Simulation summary

Ga₃Sr₂ (space group Cmcm, orthorhombic), point defect V_Ga⁰ (site 2 of 3), 50-atom cell / r²SCAN+SOC / DOS near E_F (about ±0.4 eV): 0.527 states/eV per atom
AgRhF₆ (space group R3̄, rhombohedral), point defect Au_Ag, 1 in 4 / DFT-r2SCAN (remark: doubtful) / DOS near E_F (about ±0.4 eV): 0.426 states/eV per atom / degree of spin polarisation around E_F: -77.10 % / cell spin magnetic moment: 8 μ_B
Al₄Pt₁₁Sn (space group P4/mmm, tetragonal), middle pair / DFT-PBEsol / DOS near E_F (about ±0.4 eV): 0.244 states/eV per atom / pair interaction energy E_int (negative values indicate attraction): 0.598 eV
AgBaSi (space group Immm, orthorhombic), point defect V_Ba⁰, 24-atom cell / HSE03 / DOS near E_F (about ±0.4 eV): 0.516 states/eV per atom
MoNbTi₆C₄ (space group R3m, rhombohedral), point defect V_Ti⁰ (site 2 of 2), 24-atom cell / DFT-r2SCAN / DOS near E_F (about ±0.4 eV): 0.607 states/eV per atom
Fe₄CaSb₁₂ (space group Im3̄, cubic) / DFT-PBEsol / DOS near E_F (about ±0.4 eV): 0.708 states/eV per atom / degree of spin polarisation around E_F: -44.80 % / maximum site-projected spin moment: 0.542 μ_B
In₂CuNi₂ (space group P3̄m1, trigonal) / DFT-r2SCAN / DOS near E_F (about ±0.4 eV): 0.557 states/eV per atom
GaCu₃Ca₂ (space group P6₃/mmc, hexagonal), point defect V_Ga⁰, 36-atom cell / r²SCAN+SOC / DOS near E_F (about ±0.4 eV): 0.448 states/eV per atom
Ga₂Pd₉Ta (space group P4/mmm, tetragonal), point defect Pd_Ga⁰, 48-atom cell / DFT-HSE06 / DOS near E_F (about ±0.4 eV): 0.351 states/eV per atom
MoV₂ (space group Fd3̄m, cubic), point defect v_Mo⁰, 24-atom cell / MS1 / DOS near E_F (about ±0.4 eV): 1.059 states/eV per atom
ordered Ta₀.₅Nb₀.₅NiAl₂ (space group Cm, monoclinic) / DFT (LDA) / DOS near E_F (about ±0.4 eV): 0.748 states/eV per atom
Mo₃TiN₄ (space group P6₃/mmc, hexagonal), point defect C_N (next to 6 Mo), 12.5% C / DFT (LDA) / DOS near E_F (about ±0.4 eV): 0.417 states/eV per atom
ordered ZrPtS₀.₅Se₃.₅ (space group P3m1, trigonal) / optB88-vdW / DOS near E_F (about ±0.4 eV): 0.172 states/eV per atom
Ag₈MgSr₃ (space group Cm, monoclinic) / r²SCAN+D3(BJ) / DOS near E_F (about ±0.4 eV): 0.477 states/eV per atom
NpB₁₂ (space group Fm3̄m, cubic) / HSE12s / DOS near E_F (about ±0.4 eV): 0.114 states/eV per atom / degree of spin polarisation around E_F: 15.69 % / maximum site-projected spin moment: 2.940 μ_B
ordered TiTa₀.₅Nb₀.₅C₂ (space group I4/mmm, tetragonal) / optB88-vdW / DOS near E_F (about ±0.4 eV): 0.309 states/eV per atom
Ba2Au4AlGe3 (space group P-4m2), neutral Al-on-Au antisite (site 3 of 3), 30-atom cell / DFT-HSE06 / DOS near E_F (about ±0.4 eV): 0.376 states/eV per atom
Sn₃AuPd₄Ba₂ (space group P4̄m2, tetragonal), point defect V_Au⁰, 40-atom cell / DFT-PBEsol (remark: doubtful: it relaxed to a cell whose proportions differ from the given one's by over 8%) / DOS near E_F (about ±0.4 eV): 0.554 states/eV per atom
Ir₅Ca₂B₄ (space group Fmmm, orthorhombic), point defect Cu_Ir (site 3 of 3), 1 in 15 / DFT-r2SCAN / DOS near E_F (about ±0.4 eV): 0.200 states/eV per atom
LaBa₅O₆ (space group C2/m, monoclinic), point defect V_Ba⁰ (site 1 of 3), 36-atom cell / DFT-HSE06 / DOS near E_F (about ±0.4 eV): 0.116 states/eV per atom
Zr3Ti4NiSi8 (space group Pm) / r²SCAN+rVV10 (remark: doubtful: the average over energy may be far from the value at the Fermi level itself, and can even change the other way) / DOS near E_F (about ±0.4 eV): 0.442 states/eV per atom
Ta2N (space group P-31m), Ge substituting for Ta, 16.7% Ge / DFT-PBEsol / DOS near E_F (about ±0.4 eV): 0.375 states/eV per atom
PdCoZr₄ (space group P4/mcc, tetragonal) / DFT (LDA) / DOS near E_F (about ±0.4 eV): 1.172 states/eV per atom
AlAg₄Mg₃ (space group I4/mmm, tetragonal), point defect Au_Mg (14-fold site), 6.67% Au / SOGGA / DOS near E_F (about ±0.4 eV): 0.250 states/eV per atom
Tl₂Pd₃Se₂ (space group R3̄m, rhombohedral) / DFT-r2SCAN / DOS near E_F (about ±0.4 eV): 0.516 states/eV per atom / isotropic shear modulus μ (Hill approximation): 17.36 GPa / E_VRH: 47.05 GPa / elastic stiffness constant C11: 85.18 GPa / elastic stiffness constant C12: 57.16 GPa / elastic stiffness constant C13: 36.30 GPa
Cr₃HfC₂N₂ (space group P1̄, triclinic) / HSEsol / DOS near E_F (about ±0.4 eV): 0.210 states/eV per atom
Y5NiPb3 (space group P63/mcm), neutral Pb-on-Y antisite (8-fold site), 36-atom cell / DFT-HSE06 / DOS near E_F (about ±0.4 eV): 0.475 states/eV per atom
Pd₂Si (space group P31m, trigonal) / HSE12 / DOS near E_F (about ±0.4 eV): 0.163 states/eV per atom
InPdCa₂ (space group P4/mmm, tetragonal), point defect Cd_In, 1 in 8 / vdW-DF-cx / DOS near E_F (about ±0.4 eV): 0.525 states/eV per atom
Ag₈As (space group I4/mmm, tetragonal) / TM / DOS near E_F (about ±0.4 eV): 0.301 states/eV per atom
La₈Sb₅Te (space group I4̄, tetragonal), point defect V_Sb⁰ (site 2 of 2), 28-atom cell / DFT (LDA) / DOS near E_F (about ±0.4 eV): 1.072 states/eV per atom
CaPd2P2 (space group P2/m), Zr substituting for Ca, 1 in 6 / DFT-PBEsol / DOS near E_F (about ±0.4 eV): 0.421 states/eV per atom